First-principles data

Sc5ZrAl3 (space group P63/mcm) by r²SCAN (remark: metallic, and in good metals electrons carry most of the heat) -> ratio of bulk to shear moduli (K/G) 1.50, compressional wave velocity 6.51 km s⁻¹, transverse wave speed cT 3.87 km s⁻¹, average acoustic velocity 4.28 km s⁻¹, Debye temperature (ΘD) 461 K, κL,min 1.0 W/(m·K)
BaMg2Sn4 (space group Immm) by r²SCAN -> barium 5d density of states at the Fermi energy per eV per barium atom 0.30, tin 5s density of states at the Fermi energy per eV per tin atom 0.029, tin 5p density of states at the Fermi energy per eV per tin atom 0.31
La9In2Sn (space group P4/mmm) by r²SCAN -> In 5p orbital occupancy per atom 2.2, occupied In 5p band center relative to the Fermi level -1.15 eV, Sn 5s orbital occupancy per atom 1.3, occupied Sn 5s band center relative to the Fermi level -7.09 eV, Sn 5p orbital occupancy per atom 2.8, occupied Sn 5p band center relative to the Fermi level -1.87 eV
Rb2AgAuBr6 (space group I4/mmm) by r²SCAN+rVV10 -> average QTAIM atomic volume of Rb 31.1 Å3, average QTAIM atomic volume of Ag 18.0 Å3, average QTAIM atomic volume of Au 19.8 Å3, average QTAIM atomic volume of Br 36.5 Å3
Tm3GaO6 (space group Cmc21) by r²SCAN (remark: 4f levels left out) -> computed bandgap energy 4.3 eV
VNiIr2 (space group P4/mmm) by r²SCAN -> interband ε2 at 3 eV 28, interband ε2 at 5 eV 7.5
Sr2Pt4AlSi3 (space group P-4m2) by r²SCAN -> intraband plasma frequency 4.48 eV, Fermi velocity vF (rms) 5.22 ×10⁵ m/s, ρ0 × λ 13.4 ×10⁻¹⁶ Ω m², lowest Drude plasma frequency 2.84 eV, largest intraband plasma frequency 5.10 eV, resistivity–mean free path product along the best axis 10.4 ×10⁻¹⁶ Ω m²
La6RuI10 (space group P-1) by r²SCAN+rVV10 -> La 5d orbital occupancy per atom 2.0, centre of gravity of the occupied La 5d states with respect to the top of the valence band -2.86 eV, La 4f orbital occupancy per atom 0.2, centre of gravity of the occupied La 4f states with respect to the top of the valence band -2.55 eV, Ru 4d orbital occupancy per atom 7.1, centre of gravity of the occupied Ru 4d states with respect to the top of the valence band -2.18 eV
LaAgCd (space group P-6m2) by r²SCAN -> average QTAIM atomic volume of La 24.3 Å3, average QTAIM atomic volume of Ag 26.1 Å3, average QTAIM atomic volume of Cd 26.1 Å3
PuTiBr6 (space group C2/m) by r²SCAN+U+rVV10 -> formation energy per atom -1.6 eV atom⁻¹
Mn(O2)F4 (space group P-1) by r²SCAN+rVV10 -> rigidity modulus 11.9 GPa, Young modulus 30.7 GPa, Poisson coefficient 0.29, crystallographic density Dx 3.08 g/cm3, bulk modulus 16.7 GPa, Ranganathan–Ostoja-Starzewski anisotropy index 6.8
CoRh2Al4 (space group P4/mmm) by r²SCAN -> interband ε2 at 0.5 eV 66, interband ε2 at 0.75 eV 31, interband ε2 at 1 eV 21, interband ε2 at 1.25 eV 19, interband ε2 at 1.5 eV 18, interband ε2 at 2 eV 14
Pt2RhO6 (space group C2/m) by r²SCAN+rVV10 -> shortest Pt–O bond length 2.00 Å, shortest Rh–O bond length 2.00 Å
La3MgAlSe7 (space group P63) by r²SCAN+rVV10 -> cell volume per atom 26 Å3/atom
Cu3SbS3 (space group P212121) by r²SCAN -> hole effective mass along c 0.97 m0, m*h,a 1.4 m0, hole effective mass along b 4.2 m0
C14H8CdN4O4 (space group P21/c) by r²SCAN+rVV10 -> splitting of the top two valence bands 0.00 eV
CsTlSiTe2S (space group C2/m) by r²SCAN+rVV10 -> electron effective mass m* 0.61 m0
Gd(OH)2Br (space group P21/m) by r²SCAN+rVV10 -> m*_DOS (electrons) 48 m0, conduction band effective density of states Nc at 300 K 8.4e+21 per cm³, CB1–CB2 separation within the CBM spin channel 0.00 eV, mh 1.4 m0, density-of-states mass md* for holes 2.3 m0, VB effective density of states at 300 K 8.7e+19 per cm³
SrHf(AsO4)2 (space group P-3) by r²SCAN -> rigidity modulus 29.8 GPa, Young modulus 70.9 GPa, Poisson coefficient 0.19, crystallographic density Dx 5.01 g/cm3, bulk modulus 31.5 GPa, Ranganathan–Ostoja-Starzewski anisotropy index 2.9
Zr2FeP (space group P21/m) by r²SCAN -> intraband plasma frequency 2.27 eV, Fermi velocity vF (rms) 2.62 ×10⁵ m/s, ρ0 × λ 26.7 ×10⁻¹⁶ Ω m², lowest Drude plasma frequency 1.54 eV, largest intraband plasma frequency 2.79 eV, resistivity–mean free path product along the best axis 17.7 ×10⁻¹⁶ Ω m²
TlCuBr2F (space group P4/mmm) by r²SCAN -> unsigned on-site spin magnetic moment (Cu, w/ SOC) 0.53 Bohr magnetons
KYFeCl6 (space group C2) by r²SCAN+U+rVV10 -> μ_0M_s 0.18 T
YScIr2 (space group Cmmm) by r²SCAN -> computed band gap including spin-orbit coupling 0.00 eV
BaRh2Ga5 (space group Immm) by r²SCAN -> electric field gradient (EFG) Vzz at barium nuclei 7.10 ×10²¹ V/m², barium electric field gradient (EFG) asymmetry parameter 0.23, unsigned quadrupole coupling constant (QCC) of Ba 40.5 MHz, highest ν_NQR(Ba) 20.4 MHz, electric field gradient (EFG) Vzz at rhodium nuclei 1.62 ×10²¹ V/m², rhodium electric field gradient (EFG) asymmetry parameter 0.27
YTi2Pt2 (space group I4/mmm) by r²SCAN -> yttrium 4d density of states at the Fermi energy per eV per yttrium atom 1.10, titanium 3d density of states at the Fermi energy per eV per titanium atom 0.75, platinum 5d density of states at the Fermi energy per eV per platinum atom 0.13
C9H7AgBF4N7 (space group P21/m) by r²SCAN+rVV10 -> m*_DOS (electrons) 5.9 m0, conduction band effective density of states Nc at 300 K 3.6e+20 per cm³, ΔE to next CB 0.00 eV, mh 4.2 m0, density-of-states mass md* for holes 8.5 m0, VB effective density of states at 300 K 6.2e+20 per cm³
Ba2ZnSb2 (space group Ibam) by r²SCAN+rVV10 -> Sb 5p orbital occupancy per atom 4.8, centre of gravity of the occupied Sb 5p states with respect to the top of the valence band -1.61 eV
Ge5F12 (space group P21/c) by r²SCAN+rVV10 -> rigidity modulus 15.3 GPa, Young modulus 36.6 GPa, Poisson coefficient 0.20, crystallographic density Dx 4.07 g/cm3, bulk modulus 19.8 GPa, Ranganathan–Ostoja-Starzewski anisotropy index 1.0
CmCr2B6 (space group Immm) by r²SCAN -> reflectance at a wavelength of 450 nm 45 %, reflectance at a wavelength of 550 nm 47 %, reflectance at a wavelength of 633 nm 50 %, reflectance at a wavelength of 650 nm 51 %
AgPbSeF (space group P4/nmm) by r²SCAN -> splitting of the top two valence bands 0.52 eV
NiRh2Cu (space group P4mm) by r²SCAN -> interband ε2 at 0.5 eV 181, interband ε2 at 0.75 eV 135, interband ε2 at 1 eV 82, interband ε2 at 1.25 eV 51, interband ε2 at 1.5 eV 42, interband ε2 at 2 eV 25
Ba3Y2MoO9 (space group C2/c) by r²SCAN + spin-orbit coupling -> energy separation of the spin-split valence bands 0.00 meV, VB spin-splitting coefficient α 0.00 eV Å, CB spin splitting 0.00 meV, coefficient α of the linear-in-k spin splitting in the conduction band 0.00 eV Å